Computed values

## Ca$_{18}$Mg$_5$PtO$_{24}$ (calcium magnesium platinum oxide) (space group #2)
PBE0 results
enthalpy of formation: -2.78 eV per atom

## Ba2IrO6 (space group Fm-3m), (331) surface
r2SCAN results
WF: 5.27 eV

## inverse spinel Mg2TiO4 (space group Imma)
HSE06 results
calculated E$_{gap}$: 4.45 eV

## RaWS4 (space group P4/nbm)
r2SCAN results
electronic contribution to the dielectric constant from r2SCAN: 4.01

## CsSc$_9$Te$_{12}$ (cesium scandium telluride) (space group #162)
r2SCAN+rVV10 results
incompressibility: 25 GPa

## CsSc$_4$Zr$_3$N$_8$ (cesium scandium zirconium nitride) (space group #187)
r2SCAN+rVV10 results
maximum on-site magnetic moment: 0.21 μB
J$_s$: 0.00 T
energy gain of the FM state over the most stable alternative spin configuration: -7.8 meV per magnetic atom

## Mg$_2$FeTi$_3$N$_6$ (magnesium iron titanium nitride) (space group #11)
r2SCAN results
V/N: 9.7 Å³ per atom

## intermetallic LiNiSn (space group #194)
r2SCAN results
incompressibility: 86 GPa

## Ti8Ga5N4 (space group P-6m2)
PBEsol results
D$_{calc}$: 5.91 g/cm^3
energy above the convex hull of competing phases: 14 meV per atom
DOS(E$_F$): 0.42 per eV per atom

## CaIrGe$_3$ (calcium iridium germanide) (space group #223), (100)-oriented surface
r2SCAN results
surface energy γ: 0.95 J m-2

## Ba$_{16}$Cu$_7$LaO$_{48}$TaTe$_7$ (space group #10)
r2SCAN+U results
shear elastic modulus: 57 GPa
E: 149 GPa

## trilithium niobate (Li$_3$NbO$_4$) (space group #12)
r2SCAN results
incompressibility: 96 GPa